DFT results

TlAlBr4 in P2/c / r2SCAN+rVV10 / nearest-neighbour Al–Br distance 2.30 angstrom / nearest-neighbour Tl–Br distance 3.30 angstrom